With DFT-r2SCAN, we obtain for amorphous iron-molybdenum-phosphorus-carbon (68 at.% Fe, 12 at.% Mo, 14 at.% P and 6 at.% C) (remark: a learned potential made the glass) a density ρ of 7.486 g cm⁻³, a mean coordination number of 11.9, a bond length (mean) of 2.577 angstrom and a ΔEf of 0.0360 eV atom⁻¹.
With r2SCAN+rVV10, we obtain for melt-quenched amorphous Zn18.7Ge9W7.5Ga2.2O62.5 (remark: a learned potential made the glass) a density ρ of 5.520 g cm⁻³, a Young's modulus E of 65.1 GPa, an average cation CN of 4.46, a bond length (mean) of 1.895 angstrom and a ΔEf of -1.86 eV atom⁻¹.
With r2SCAN with HSE06's shift, we obtain for amorphous Si oxynitride with 20% N (remark: a learned potential made the glass) a theoretical Tauc band gap of 5.81 eV and a refractive index at 633 nm of 1.591.
Calculations on melt-quenched amorphous indium-germanium-tellurium (10 at.% In, 23 at.% Ge and 67 at.% Te) with r2SCAN+rVV10 (remark: a learned potential made the glass) yield a density ρ of 5.538 g cm⁻³, a Young's modulus E of 23.8 GPa, a mean coordination number of 2.84, a bond length (mean) of 2.757 angstrom and a ΔEf of -0.0307 eV atom⁻¹.
With r2SCAN+rVV10, we obtain for melt-quenched amorphous Hf32.8Lu4.7La2O30.3N30.3 (remark: a learned potential made the glass) a density ρ of 9.785 g cm⁻³, a Young's modulus E of 153 GPa, an average cation CN of 5.81, a bond length (mean) of 2.170 angstrom and a ΔEf of -2.69 eV atom⁻¹.
With r2SCAN+rVV10, we obtain for amorphous B43Al29Si28 oxynitride with 40% N (remark: a learned potential made the glass) a density ρ of 2.476 g cm⁻³, a Young's modulus E of 110 GPa, an average cation CN of 3.57, a bond length (mean) of 1.633 angstrom and a ΔEf of -2.05 eV atom⁻¹.
Calculations on melt-quenched amorphous Si0.3C0.7:H (50 at.% H, mass density 1.864 g cm⁻³) with r2SCAN+rVV10 (remark: a learned potential made the glass) yield a Young's modulus E of 86.7 GPa, a bond length (mean) of 1.815 angstrom, a ΔEf of -0.0451 eV atom⁻¹ and a mean normal stress (positive in compression) of 3.2 GPa.
With r2SCAN with HSE06's shift, we obtain for amorphous Si62Al38 oxynitride with 15% N (remark: a learned potential made the glass) a theoretical Tauc band gap of 5.83 eV and a refractive index at 633 nm of 1.622.
With r2SCAN with HSE06's shift, we obtain for melt-quenched amorphous germanium-antimony-phosphorus-sulfur (50 at.% Ge, 8 at.% Sb, 11 at.% P and 31 at.% S) (remark: a learned potential made the glass) a refractive index at 1550 nm of 4.278.
With DFT-r2SCAN, we obtain for melt-quenched amorphous Si24.9La10.2O65 (remark: a learned potential made the glass) a static k value of 9.60.
Calculations on amorphous Zr64B20Ta8W8 with DFT-r2SCAN (remark: a learned potential made the glass) yield a density ρ of 7.907 g cm⁻³, a mean coordination number of 11.9, a bond length (mean) of 2.984 angstrom and a ΔEf of -0.0438 eV atom⁻¹.
With DFT-r2SCAN, we obtain for melt-quenched amorphous Nb/Pb-doped TiO2 (12 cation % Nb and 8 cation % Pb) (remark: a learned potential made the glass) a static k value of 30.8.
With r2SCAN+rVV10, we obtain for amorphous Hf75Lu16Al9 oxynitride with 50% N (remark: a learned potential made the glass) a density ρ of 9.563 g cm⁻³, a Young's modulus E of 160 GPa, an average cation CN of 5.66, a bond length (mean) of 2.133 angstrom and a ΔEf of -2.67 eV atom⁻¹.
With r2SCAN+rVV10, we obtain for amorphous Zn55Ge28W17 oxide (remark: a learned potential made the glass) a density ρ of 5.534 g cm⁻³, a Young's modulus E of 71.7 GPa, an average cation CN of 4.46, a bond length (mean) of 1.901 angstrom and a ΔEf of -1.82 eV atom⁻¹.
With a learned potential, we obtain for amorphous Si42La36Al22 oxynitride with 20% N a density ρ of 4.293 g cm⁻³, a number density of 71.81 atoms/nm³ and an average cation coordination of 5.195.
With DFT-r2SCAN, we obtain for amorphous tungsten-boron (61 at.% W and 39 at.% B) (remark: a learned potential made the glass) a density ρ of 15.79 g cm⁻³, a mean coordination number of 11.3, a bond length (mean) of 2.586 angstrom and a ΔEf of 0.0261 eV atom⁻¹.
With r2SCAN with HSE06's shift, we obtain for melt-quenched amorphous silicon-carbon-oxygen-hydrogen (16 at.% Si, 26 at.% C, 10 at.% O and 48 at.% H, mass density 2.254 g cm⁻³) (remark: a learned potential made the glass; this method failed a lab check: refractive index) a refractive index at 633 nm of 1.957.
With r2SCAN+rVV10, we obtain for melt-quenched amorphous germanium-arsenic-selenium (29 at.% Ge, 5 at.% As and 66 at.% Se) (remark: a learned potential made the glass) a density ρ of 4.171 g cm⁻³, a Young's modulus E of 15.4 GPa, a mean coordination number of 2.62, a bond length (mean) of 2.385 angstrom and a ΔEf of -0.183 eV atom⁻¹.
With r2SCAN with HSE06's shift, we obtain for amorphous As5Se85Te10 (remark: a learned potential made the glass; this method failed a lab check: Tauc gap, between like materials) a theoretical Tauc band gap of 1.30 eV.
With r2SCAN+rVV10, we obtain for melt-quenched amorphous Ta18.2Bi8.8La3.9Ge1.6O67.6 (remark: a learned potential made the glass) a density ρ of 7.882 g cm⁻³, a Young's modulus E of 83.8 GPa, an average cation CN of 5.98, a bond length (mean) of 2.147 angstrom and a ΔEf of -2.72 eV atom⁻¹.
Calculations on melt-quenched amorphous silicon-arsenic-selenium (45 at.% Si, 25 at.% As and 30 at.% Se) with r2SCAN with HSE06's shift (remark: a learned potential made the glass) yield a refractive index at 1550 nm of 2.906.
Calculations on melt-quenched amorphous Si:H (48 at.% H, mass density 2.115 g cm⁻³) with DFT-r2SCAN (remark: a learned potential made the glass) yield a static k value of 11.2.
Calculations on melt-quenched amorphous W5SiB4 with DFT-r2SCAN (remark: a learned potential made the glass) yield a density ρ of 13.89 g cm⁻³, a mean coordination number of 10.6, a bond length (mean) of 2.537 angstrom and a ΔEf of 0.0460 eV atom⁻¹.
With DFT-r2SCAN, we obtain for melt-quenched amorphous Hf34.1Lu5.1O30.4N30.4 (remark: a learned potential made the glass) a static k value of 24.8.
Calculations on amorphous Zn45Si30W14In11 oxide with DFT-r2SCAN (remark: a learned potential made the glass) yield a static k value of 9.55.
With r2SCAN+rVV10, we obtain for melt-quenched amorphous Hf23Al12.4O64.6 (remark: a learned potential made the glass) a density ρ of 7.683 g cm⁻³, a Young's modulus E of 156 GPa, an average cation CN of 5.75, a bond length (mean) of 2.020 angstrom and a ΔEf of -3.56 eV atom⁻¹.
With r2SCAN+rVV10, we obtain for melt-quenched amorphous B0.562N0.437:H (20 at.% H, mass density 2.505 g cm⁻³) (remark: a learned potential made the glass) a Young's modulus E of 326 GPa, a mean coordination number of 3.68, a bond length (mean) of 1.552 angstrom, a ΔEf of -0.595 eV atom⁻¹ and a mean normal stress (positive in compression) of 6.7 GPa.
Calculations on melt-quenched amorphous Si30Al11.6O20.4N38 with r2SCAN+rVV10 (remark: a learned potential made the glass) yield a density ρ of 2.877 g cm⁻³, a Young's modulus E of 184 GPa, an average cation CN of 4.06, a bond length (mean) of 1.751 angstrom and a ΔEf of -1.73 eV atom⁻¹.
With r2SCAN with HSE06's shift, we obtain for melt-quenched amorphous B27.5Mg11.4Al3.4O57.7 (remark: a learned potential made the glass) a theoretical Tauc band gap of 6.99 eV and a refractive index at 633 nm of 1.573.
Calculations on melt-quenched amorphous Hf16Zr8.3Nb7.7O67.9 with r2SCAN+rVV10 (remark: a learned potential made the glass) yield a density ρ of 7.142 g cm⁻³, a Young's modulus E of 134 GPa, an average cation CN of 6.29, a bond length (mean) of 2.087 angstrom and a ΔEf of -3.48 eV atom⁻¹.
With r2SCAN with HSE06's shift, we obtain for melt-quenched amorphous Si36.8O42.3N20.9 (remark: a learned potential made the glass) a theoretical Tauc band gap of 5.16 eV and a refractive index at 633 nm of 1.636.
Calculations on amorphous Ga20Ge18S50Se12 with r2SCAN with HSE06's shift (remark: a learned potential made the glass; this method failed a lab check: Tauc gap, between like materials) yield a theoretical Tauc band gap of 2.30 eV.